Computed values

RaYb<sub>2</sub>F<sub>8</sub> (space group #12) | r²SCAN | m*<sub>DOS</sub> (electrons) 37 m0 | effective density of states in the conduction band at 300 K 5.6e+21 per cm³ | energy of the next same-spin conduction band above the lowest conduction band 0.00 eV | valence-band density-of-states effective mass 31 m0 | effective density of states in the valence band at 300 K 4.4e+21 per cm³ | separation of the two highest valence bands in the VBM spin channel 0.00 eV